DFT results

formula & space group & case & method & remark & result \\
\hline
Ba$_{6}$IrPt & No. 148 & - & r2SCAN+SOC & doubtful: it includes the strain energy of another functional's geometry & enthalpy of formation -0.34 eV per atom \\
SrSc2TiO6 & Pmn21 & neutral H interstitial, 40-atom cell, from the pure elements & GGA-PBEsol & - & formation energy E$_{f}$ 1.06 eV \\